Simulation summary

PBEsol run on polar orthorhombic (Pca2_1) ZrO2, Gd on 6.25% of cation sites, Ga on 6.25% of cation sites, compensating O vacancies on 3.12% of O sites, stress-free, one quasi-random Zr28Gd2Ga2O62 cell (remark: not checked against measurements; uncertain, as one strain is very soft) finished: BH = 181 GPa, Hill-averaged shear modulus = 74 GPa
r²SCAN+rVV10 run on P42/nmc tetragonal ZrO2, Sm on 6.25% of cation sites, compensating O vacancies on 1.56% of O sites, stress-free, one quasi-random Zr30Sm2O63 cell (remark: not checked against measurements) finished: BH = 193 GPa, Hill-averaged shear modulus = 75 GPa
LDA run on polar Pca2₁ phase of Hf0.5Zr0.5O2 with 12.5 cat.% Lu and 12.5 cat.% Nb, stress-free, one quasi-random Hf12Zr12Lu4Nb4O64 cell (remark: not checked against measurements) finished: BH = 219 GPa, Hill-averaged shear modulus = 110 GPa
PBEsol run on vacancy-compensated Cr-doped Pca2₁ ZrO2, Cr on 6.25% of cation sites and vacancies on 1.56% of O sites, stress-free, one quasi-random Zr30Cr2O63 cell (remark: not checked against measurements) finished: BH = 196 GPa, Hill-averaged shear modulus = 94 GPa
r²SCAN+rVV10 run on vacancy-compensated Ba-doped Pca2₁ ZrO2, Ba on 9.38% of cation sites and vacancies on 4.69% of O sites, stress-free, one quasi-random Zr29Ba3O61 cell (remark: not checked against measurements; the polar phase is strongly distorted) finished: BH = 171 GPa, Hill-averaged shear modulus = 70 GPa
HSE06 run on ZrO2 (polar orthorhombic, Pca2_1) with Al on 6.25% of cation sites and O-site vacancies of which 1.56% of O sites are compensating and 3.12% uncompensated, stress-free, one quasi-random Zr30Al2O61 cell (remark: not checked against measurements) finished: BH = 201 GPa, Hill-averaged shear modulus = 90 GPa
r²SCAN+rVV10 run on tetragonal (P42/nmc) ZrO2 with Sn on 37.5% of the cation sites, stress-free, one quasi-random Zr20Sn12O64 cell (remark: not checked against measurements) finished: BH = 159 GPa, Hill-averaged shear modulus = 47 GPa
r²SCAN+rVV10 run on P42/nmc-phase Hf0.5Zr0.5O2 with 12.5% Mo cation substitution compensated by vacancies on 6.25% of the cation sites, stress-free, one quasi-random Zr14Hf12Mo4O64 cell (remark: not checked against measurements; the tetragonal cell is distorted, and is tetragonal only on average) finished: BH = 155 GPa, Hill-averaged shear modulus = 59 GPa
LDA run on vacancy-compensated Nd-doped Pca2₁ ZrO2, Nd on 6.25% of cation sites and vacancies on 1.56% of O sites, stress-free, one quasi-random Zr30Nd2O63 cell (remark: not checked against measurements) finished: BH = 212 GPa, Hill-averaged shear modulus = 99 GPa
HSE06 run on polar orthorhombic (Pca2_1) HfO2, Y on 12.5% of cation sites, Si on 6.25% of cation sites, compensating O vacancies on 3.12% of O sites, stress-free, one quasi-random Hf26Y4Si2O62 cell (remark: not checked against measurements; the polar phase is strongly distorted) finished: BH = 140 GPa, Hill-averaged shear modulus = 69 GPa
r2SCAN run on vacancy-compensated Y-doped Pca2₁ ZrO2, Y on 18.8% of cation sites and vacancies on 4.69% of O sites, stress-free, one quasi-random Zr26Y6O61 cell (remark: not checked against measurements; the polar phase is strongly distorted; a more distorted form of the stress-free polar phase is lower) finished: BH = 189 GPa, Hill-averaged shear modulus = 80 GPa
PBEsol run on orthorhombic Pca2_1 HfO2 doped with Si on 3.12% of the cation sites, with uncompensated vacancies on 3.12% of the O sites, stress-free, one quasi-random Hf31SiO62 cell (remark: not checked against measurements) finished: BH = 210 GPa, Hill-averaged shear modulus = 106 GPa
r²SCAN+rVV10 run on ZrO2 (polar orthorhombic, Pca2_1) with Y on 6.25% of cation sites and O-site vacancies of which 1.56% of O sites are compensating and 1.56% uncompensated, stress-free, one quasi-random Zr30Y2O62 cell (remark: not checked against measurements) finished: BH = 204 GPa, Hill-averaged shear modulus = 97 GPa
r2SCAN run on polar orthorhombic (Pca21) HfO2 with Ga on 12.5% of the cation sites and Nb on 12.5% of the cation sites, stress-free, one quasi-random Hf24Ga4Nb4O64 cell (remark: not checked against measurements; uncertain, as one strain is very soft) finished: BH = 102 GPa, Hill-averaged shear modulus = 77 GPa
r²SCAN+rVV10 run on tetragonal (P42/nmc) Hf0.5Zr0.5O2 with Sc on 12.5% of the cation sites and compensating vacancies on 3.12% of the O sites, stress-free, one quasi-random Hf14Zr14Sc4O62 cell (remark: not checked against measurements) finished: BH = 189 GPa, Hill-averaged shear modulus = 75 GPa
PBEsol run on polar orthorhombic (Pca21) ZrO2 with 6.25% Si on the cation sites, the dopants filling adjacent cation planes in turn, normal to the b axis, stress-free, Zr30Si2O64 cell (remark: not checked against measurements) finished: BH = 193 GPa, Hill-averaged shear modulus = 86 GPa